Within PBEsol, tetragonal Zn$_5$S$_4$Te in I-4 is found to have a harmonic mean of the directional hole effective masses of 0.347 m_e, an arithmetic mean of the Voigt and Reuss shear moduli of 32.03 GPa, a VRH-averaged elastic modulus E of 83.58 GPa, a stiffness matrix element C11 of 106.8 GPa, a stiffness matrix element C12 of 49.15 GPa and a stiffness matrix element C13 of 57.98 GPa.
Within r2SCAN, TaRuBi in F-43m is found to have a harmonic mean of the directional hole effective masses of 0.639 m_e.
rhombohedral Sc$_2$PbZrO$_6$ in R3 was studied in r2SCAN, where its harmonic mean of the directional hole effective masses equals 6.532 m_e.
cubic Ag$_3$NbSe$_4$ in P-43m was studied in TASK, where its harmonic mean of the directional hole effective masses equals 0.694 m_e.
Within PBEsol, orthorhombic Sn$_3$PtO$_8$ in Immm is found to have a harmonic mean of the directional hole effective masses of 1.992 m_e, an arithmetic mean of the Voigt and Reuss shear moduli of 84.18 GPa, a VRH-averaged elastic modulus E of 222.3 GPa, a maximum phonon frequency at Γ (simulation cell) of 752.6 cm^-1, an E$_{mix}$ (ref. PtO$_2$ and SnO$_2$, both Pnnm) of 19.61 meV/atom and a Poisson's ratio (Voigt–Reuss–Hill average) of 0.321.
Rb2InBiI6 in #148 was studied in PBEsol, where its harmonic mean of the directional hole effective masses equals 0.107 m_e.
monoclinic Cs$_2$TlInTe$_2$ in Pm (superlattice with 1/1 periodicity) was studied in AK13 (remark: doubtful), where its harmonic mean of the directional hole effective masses equals 1.580 m_e.
rhombohedral Mg$_2$LaTaO$_6$ in R-3 was studied in r2SCAN+rVV10 (remark: doubtful), where its harmonic mean of the directional hole effective masses equals 2.679 m_e.